Simulation summary

| Crystal | Space group | System | Method | Remark | Result |
|---|---|---|---|---|---|
| decomposition of N2H4* to NH2NH* + H* over Ir(211) in the presence of coadsorbed cyclopentadienyl (Cp) at 1.6 nm⁻² | - | periodic surface cell of 1.82 square nanometres | optB88-vdW//rev-vdW-DF2 | the same calculation in rev-vdW-DF2 missed its lab check on clean surfaces' barriers; the clean surface's cell may differ in width | ETS(covered) − ETS(clean), both relative to the gas phase 0.33 eV |
| amorphous indium gallium zinc oxide with an atomic ratio of In:Ga:Zn = 3:1:2 | - | hydroxyl's O at interstitial H (charge +1) | r2SCAN with a full core hole | such values missed their lab check; a learned potential made the glass; some sites aren't minima in HSE06; some sites include a lasting rearrangement of the glass | 1σ dispersion of the change in X-ray absorption centroid position at the oxygen K edge over 29 sites 0.23 eV; shift of the O K-edge absorption centroid relative to the same atom without the defect, mean over the 3 sites bonded to 2 In 1.01 eV; mean O K-edge XAS centroid shift for the 9 sites bonded to 2 In and 1 Zn, relative to the same atom in the defect-free structure 0.94 eV; shift of the O K-edge absorption centroid relative to the same atom without the defect, mean over the 6 sites bonded to 3 In 0.97 eV |
| gas-phase dissociative electron attachment e⁻ + Nb(O)Et3 → Nb(O)Et2 + C2H5⁻ | - | - | PBE0-D3(BJ)//ωB97X-D3(BJ) | not checked against measurements | reaction threshold energy from thermochemistry at 0 K 2.98 eV |
| InAl3P4 | P-43m, no. 215 | Au on the Al site, atomically ordered alloy | r2SCAN with HSE06 band edges | spin-orbit coupling matters here, and is left out; less sure for a partly filled d or f shell; a charge may not be stable; the host's gap may be too narrow | ε(2+/+) − Ev 0.08 eV; Ec − ε(2+/+) 2.33 eV |
| bulk ZnF2 | P42/mnm | etch reaction ZnF2(s) + 2 CF3COOH(g) → Zn(CF3COO)2(g) + 2 HF(g) | r2SCAN+rVV10 | - | net reaction energy per atom removed 2.37 eV |
| hydroxylated α-Al2O3(0001), with 15.3 bridging OH per nm² | - | band of the O-H stretch of weakly hydrogen-bonded OH bonded to two Al (2 modes per cell) at the reacting site before the step O-H* + O-HfCl3* → (O)2HfCl2* + HCl (earlier: HfCl4 binds at O-H and loses Cl as HCl), 1.4 nm² cell | rev-vdW-DF2 | - | mean bond length ⟨r⟩ of the stretching bonds 0.976 Å |
| 4H-carborundum | - | Rh on the Si site, 4H polytype, charge -1, spin 1, on the hexagonal site of Si, about Cs symmetry, nucleus: C with 4 Si at 1.88 to 1.90 Å, 4.76 Å from the atom with the most spin | HSE06 | the ground state is unsure | smallest-magnitude principal value of the ¹³C hyperfine tensor 7.85 MHz; ¹³C hyperfine tensor eigenvalue with the second-largest absolute value 7.93 MHz; largest-magnitude principal value of the ¹³C hyperfine tensor 10.8 MHz; core polarisation term of the ¹³C isotropic HFCC -0.79 MHz |
| wolfram (W) | Im-3m, no. 229 | periodically ordered alloy containing 1 Nb_W per 16 W lattice sites, neutral W15Nb supercell, space group Pm-3m | RPBE | - | average lattice parameter a referred to the host unit cell 3.202 Å |
| gaseous SbCl2(NHtBu) | - | name: (tert-butylamido)dichloroantimony | binary-encounter-Bethe (BEB) theory on G0W0 levels//ωB97X-D3(BJ) | not checked against measurements | 10 eV total electron ionisation (EI) cross-section 0.0810 Å²; 12 eV total electron ionisation (EI) cross-section 0.840 Å²; 15 eV total electron ionisation (EI) cross-section 3.80 Å²; 20 eV total electron ionisation (EI) cross-section 9.74 Å²; 30 eV total electron ionisation (EI) cross-section 17.9 Å²; 50 eV total electron ionisation (EI) cross-section 24.3 Å² |
| low quartz (silicon(IV) oxide) | - | B interstitial, overall spin moment 0 μB when the defect charge is +3, 1 μB when it is +2 | r2SCAN | one charge is never the lowest (negative U); an unsure charge correction | mass-weighted atomic displacement between the relaxed +3 and +2 charge states 5.21 amu^½ Å; largest single-atom relaxation between charge states +3 and +2 0.84 Å |
| wurtzite AlN | P63mc | Sc on Al's site next to a vacancy of Al, charge 0, spin 3/2, about Cs symmetry, nucleus: Al with 4 N at 1.86 to 1.89 Å, 3.8 Å from the atom with the most spin, mean of 2 alike | DD-PBE0 on HSE06 geometries | - | ²⁷Al quadrupolar coupling constant -3.12 MHz; spin-up minus spin-down electron count in the atom's Voronoi cell -0.001 electrons |
| a (110) superlattice of rock-salt MgO and ZnO | - | 3 and 1 cation planes in turn, stress-free, space group Pmmm | DD-PBE0 on r2SCAN+rVV10 geometries | not checked against measurements | calculated band gap 6.00 eV |
| interstitial O near the interface of Al2O3 on Ga-terminated GaAs(001) | - | 0.7 Å into the GaAs from interface 2, the lower cation-terminated (001) face of GaAs against Al2O3, bonded to 4 Al at charge 0, bonded to 2 Al at charge -2, Fermi level at the VBM of GaAs, against O2 molecules | r2SCAN | one site in one model; the defect moves or rebonds away from this site; not checked against measurements | formation energy for a defect charge of 0 -1.79 eV |
| one Mg atom on free-standing single-layer 1T-PtSe2 with one Pt atom removed | - | relaxed adsorption geometry, approach from above, periodic sheet of 47 atoms | r2SCAN+rVV10 | the spin state depends on the k-mesh | E_HOMO vs. vacuum level on the side with the atom -4.64 eV; LUMO energy referenced to vacuum at the atom-bearing face -4.23 eV |
| amorphous GaZnO_x (Ga/Zn = 1/1) | - | O atom (bonded to 2 Ga and 1 Zn; 2.84 Å from the defect) at an O vacancy holding one H (charge +1; as H on metal; the missing O was bonded to 1 Ga and 2 Zn; nearest metals Zn at 2.0 Å, Ga at 2.1 Å, Zn at 2.3 Å, Ga at 2.9 Å and Ga at 3.2 Å) | HSE06 on r2SCAN geometries | such values missed their lab check; a learned potential made the glass | nuclear quadrupole coupling constant C_Q of ¹⁷O 4.42 MHz |
| dissociation of adsorbed CHCHCHC into adsorbed CHCHC and CH on the (110) surface of tetragonal MoSi2, Mo/Si-terminated | - | - | harmonic transition-state theory on rev-vdW-DF2 | this method missed its lab check on barriers | log₁₀ of the forward rate constant kf (s⁻¹) at 200 °C -0.4; log₁₀ of the forward rate constant kf (s⁻¹) at 300 °C 2.1; log₁₀ of the forward rate constant kf (s⁻¹) at 400 °C 3.8; log10(k_rev/s⁻¹) at 300 °C, per site at unit coverages -5.7 |
| gas-phase protolysis Rh(acac)(cod) + (CH3)2NNH2 → Rh(CH3N(CH3)NH)(cod) + Hacac | - | Hacac: acetylacetone (enol), acac: acetylacetonate, cod: 1,5-cyclooctadiene | ωB97M-V//ωB97X-D3(BJ) | - | Eckart tunnelling correction κ for the highest-energy TS at 100 °C 1; Eckart tunnelling correction κ for the highest-energy TS at 200 °C 1; Eckart tunnelling correction κ for the highest-energy TS at 300 °C 1; Eckart tunnelling correction κ for the highest-energy TS at 400 °C 1 |
| the reaction Si3H8* → SiH3SiH2* + SiH3* on Ni-terminated δ-Ni2Si(100) (axes b < a < c) precovered with 5.7 CO per nm² | - | 1.05 nm² cell | optB88-vdW//rev-vdW-DF2 | the same calculation in rev-vdW-DF2 missed its lab check on clean surfaces' barriers; the layer rearranges into a higher form than its reference, and a lower one may exist; it may split as it lands; the barrier may be too high, as the path starts above the reactants' lowest state | forward barrier Ea,fwd, referenced to the adsorbed reactant 1.00 eV |
| molybdenum (Mo) | Im-3m, no. 229 | Ni randomly substituted for Mo, N_defects/N_sites = 3.0/100 | PBEsol | - | mass density 10.4 g cm⁻³; volumetric strain with respect to the ideal crystal with an equal number of sites (error bar of at least 0.5 percentage points) -0.8 % |
| cobalt disilicide (CoSi2) | Fm-3m, no. 225 | La impurity, chemical potentials bounded by the elemental phases or spontaneous vacancy formation, competing compounds not considered | r2SCAN | this method missed its lab check; this route is in doubt | equilibrium activation energy Q for diffusion via Si vacancies in the Co-rich limit, measured from its lowest-energy site 1.33 eV; Si-rich equilibrium activation enthalpy of diffusion via V_Si, with its most stable site as the zero of energy 1.95 eV |
| MgO(100) (clean surface) | - | Co atom (bonded to 7 C) of intact adsorbed CoCp(CO)2, coverage 0.71 × 10¹⁴ cm⁻² | r2SCAN ΔSCF on r2SCAN+rVV10 geometries | not checked against measurements; less sure, as electrons probably drifted into a level that the hole pulls down; less sure for a transition metal in a compound | Co 2p3/2 CLS vs. Co bonded to 7 C in the free CoCp(CO)2 molecule -0.31 eV; final-state (screening) part of the Co 2p3/2 shift (relative to Co bonded to 7 C in gaseous CoCp(CO)2) -1.01 eV |
| Ge(110), with one H on each top Ge atom | - | etch step H(g) → H (on the site's own Ge), with the surface's Ge-Ge parted (the first reaction of H• near the Ge-Ge chain bond of (*Ge)(*GeH)2GeH), 1.36 nm² cell | r2SCAN+rVV10 | - | ZPE(product) − ZPE(separated reactants) 0.19 eV |
| a-SiO2 on monolayer MoS2 | - | O vacancy (charge 0; 2.7 Å into the amorphous SiO2 from the interface; nearest its centre are Si at 1.4 Å, Si at 1.4 Å and O at 2.3 Å) in a stack | PBEsol on HSE06+D3(BJ) geometries | atoms' shifts narrowly missed their lab check; one small model of the interface | defect-induced initial-state O 1s core-level shift for one atom 2.8 Å from the defect center -0.01 eV; defect-induced initial-state Si 2p core-level shift for one atom 3.7 Å from the defect center 0.07 eV; defect-induced initial-state O 1s core-level shift for one atom 3.7 Å from the defect center -0.10 eV; defect-induced initial-state Si 2p core-level shift for one atom 3.8 Å from the defect center 0.10 eV; change in Si 2p binding energy on introducing the defect (initial-state model, 2-atom average at 3.9 Å from the defect centre) -0.03 eV; change in O 1s binding energy on introducing the defect (initial-state model, single atom, lower in value of 2 kinds of site 4.0 Å from the defect centre) -0.06 eV |
| gaseous GeF(hmds) | - | name: (bis(trimethylsilyl)amido)fluorogermanium | G0W0@ωB97X-D3(BJ)//ωB97X-D3(BJ) | - | EB of occupied level 19 (numbered from the HOMO, degenerate levels grouped) 15.3 eV; EB of occupied level 20 (numbered from the HOMO, degenerate levels grouped) 16.5 eV; EB of occupied level 21 (numbered from the HOMO, degenerate levels grouped) 17.3 eV |
| Nb | Im-3m | Cl trapped at a vacancy, vacancies in equilibrium, under 1 bar each of HCl and H2, if no compound forms | r2SCAN | not checked against measurements | log₁₀ solubility of Cl (Cl/host atomic ratio) at 100 °C -29.3; log₁₀ solubility of Cl (Cl/host atomic ratio) at 400 °C -18.0; log₁₀ solubility of Cl (Cl/host atomic ratio) at 800 °C -12.6 |
| gas-phase dissociation Zr(NMe2)3(OSiH3)⁻ → Zr(NMe2)2(OSiH3)⁻ + NMe2 | - | - | ωB97M-V//ωB97X-D3(BJ) | not checked against measurements; the ion is at best metastable | ΔE of dissociation at 0 K 3.17 eV |
| diamond cubic elemental silicon | - | O–Te complex (O(i)–Te(Si)), overall spin moment 1 μB when the defect charge is +1, 0 μB when it is 0 | HSE06 | depends on the cell's size; such values missed their lab check | photoluminescence linewidth at 0 K for recombination of a conduction-band electron with the defect in charge state +1 0.04 eV; PL band width W(0 K) for hole capture by the 0 state 0.05 eV |
| Hf0.5Zr0.5O2 + 6.25 at.% Ba (cation basis), orthorhombic Pbca, antipolar, with 3.12% of O sites empty to balance the dopant charge | - | εxx = εyy = -2% referred to the polar phase's (111) plane, this phase's own lowest-energy orientation, one SQS realization, Hf15Zr15Ba2O62 | PBEsol | not checked against measurements | calculated band gap (counting any defect levels) 3.90 eV |
| ruthenium(0001) carrying a quarter monolayer of oxygen in hcp hollows, (2×2) | - | band of the bend of CH bonded to two C and Ru (mixed with the skeletal bend at CH bonded to two C and Ru; the 4th highest in wavenumber of 5 such; 11 modes per cell) at the reacting site after the step RuCp2 → C10H9Ru* + H* (RuCp2 dissociates at a C-H bond of a ring), slab model with a cell area of 1.0 nm² | r2SCAN+rVV10 | such values missed their lab check in r2SCAN+rVV10; the product may have lower forms | mean harmonic wavenumber weighted by IR intensity 832 cm^-1; harmonic wavenumber with deuterium substituted for hydrogen 708 cm^-1 |
| AlSb (F-43m) at 6.25% Te occupancy of the Sb site (1.1×10²¹ Te atoms per cm³) | - | ordered neutral dopants, r2SCAN+rVV10 lattice parameters of the pristine host, spin-orbit coupling neglected | r2SCAN | the same calculation in HSE06 missed its lab check | calculated change in the gap between the host-like VBM and CBM on doping 0.017 eV |
| wurtzite GaN | P63mc | Mn on Ga's site next to interstitial N, charge 0, spin 5/2, about C1 symmetry, nucleus: Ga with 4 N at 1.85 to 1.92 Å, 3.62 Å from the atom with the most spin | r2SCAN on HSE06 geometries | a state with opposed spins is lower; not HSE06's ground state; the isotropic part lacks core polarization; in a test radical the isotropic part was over 25% off the all-electron value | A_iso(⁶⁹Ga) -20.0 MHz; Ga-69 dipolar hyperfine constant A_dip (A∥ = A_iso + 2A_dip) -1.32 MHz |
| amorphous indium gallium zinc oxide with an atomic ratio of In:Ga:Zn = 5:1:3 | - | In atom (bonded to 6 O; 3.27 Å from the defect) at interstitial H (charge -1; as H on metal; nearest metals Zn at 1.7 Å, In at 1.9 Å, In at 2.7 Å, In at 3.3 Å and Ga at 3.3 Å) | HSE06 on r2SCAN geometries | such values missed their lab check, which had only other elements; a learned potential made the glass; usually not the lowest form at this charge | ¹¹⁵In quadrupole coupling C_Q (eQV_zz/h) -240 MHz |